We ran PBE0-D3(BJ)/SMD//B3LYP-D4 on the aqueous cleavage of the Si-Br bond of Si(SiH3)3-Br (a cluster model of silicon after a halogen's etch) by water (helped by F⁻) (3 extra explicit H2O, [etchant] = 1 M, associative pathway) (remark: this method missed its lab check; no saddle was found, so a constrained structure stands in for it; in ωB97M-V/SMD it lies below a neighboring minimum, so is no barrier from that side) and found that its Gibbs energy of the first transition state relative to the separated reactants (Si-O forms, 25 °C) is 29.2 kJ/mol.
We ran PBEsol on anatase TiO$_2$:Ce (2 Ce_Ti per 8 f.u.) (one special quasirandom structure, stress-free) (remark: the same calculation in r2SCAN+rVV10 missed its lab check; the rutile cell is partly reconstructed; the anatase cell is partly reconstructed; these methods wrongly put other TiO2 phases below rutile) and found that its energy relative to the rutile phase is -140.0 meV per formula unit.
When an interstitial O$_2$ molecule in 4:2:3 amorphous In-Ga-Zn oxide (ratio In:Ga:Zn) (next to a void, where at charge 0 it settles as molecular O$_2$ in the triplet state, one O lacking metal bonds and the other forming a 2.59 Å bond to In) is calculated with HSE06 (remark: a learned potential made the glass; not checked against measurements, and a related check on crystals missed; one site in one model; includes a lasting rearrangement of the glass), the effective correlation energy U is 0.49 eV.
When gaseous Sn(O2CH)2 (name: bis(formato)tin) is calculated with ωB97X-D3(BJ), the zero-point energy is 1.295 eV.